Calculated properties

Within GW (G0W0@PBE), monoclinic ordered RbCl0.8I0.2 [C2/m, No. 12] is found to have a calculated Eg (direct) of 6.109 eV.

a (11-20)-oriented trigonal HgZn2S3 surface [P3m1, No. 156] (9.7 Å slab) was studied in HSE, where its calculated Eg (direct) equals 2.461 eV.

trigonal Rb2NaIrCl6 [P-3m1, No. 164] was studied in HSE, where its calculated Eg (direct) equals 3.738 eV.

triclinic HgHI [P1, No. 1] was studied in GLLB-SC, where its calculated Eg (direct) equals 2.655 eV.